a-Al2O3 slab with 7.2 surface OH per nm², reaction C2H5O* + H2O → EtOH + OH* at a full inhibitor layer of ethanol (bound by EtOH + OH* → C2H5O* + H2O; 5.4 per nm²), cell footprint 1.11 nm², gas pressure set to 10 Pa
functional: transition-state theory on HSE06-D3(BJ)//r²SCAN+rVV10
remark: r2SCAN+rVV10 missed its lab check on layers' densities and losses; one patch of a glass that a learned potential made; the reference surface relaxed to a lower form; the slab has a lower form
Arrhenius activation energy of the reaction from the adsorbed state at 250 °C: 0.76 eV
log10[k(250 °C)/s⁻¹] for the adsorbed precursor state reacting: 5.0
log10(k_rev/s⁻¹) at 250 °C: 12.3
log10 of the reaction probability per surface collision at 250 °C: -5.1